Simulation summary

formula  symmetry  functional  static dielectric constant for point-charge screening
ordered Na₀.₂₅Li₀.₇₅H  Pm-3m, cubic  DFT (r2SCAN)  21.9